First-principles data

Q: What does r2SCAN give for an interstitial Fe atom (Fe(i)) in carbon (space group #227) (charge +2)?
A: The separation between the iron atom and each of its 3 nearest carbon atoms is 1.77 Å, the spring constant along the Fe–C axis for each of the 3 nearest C atoms is 22.3 eV/Å², the Fe–C distance (4th nearest C atom) is 1.78 Å, the bond-stretching force constant k between Fe and its 4th closest C atom is 19.0 eV/Å², the d(Fe–C) for the 5th–7th nearest C atoms is 1.90 Å and the k_stretch(Fe–C) for the 5th–7th nearest C is 14.0 eV/Å².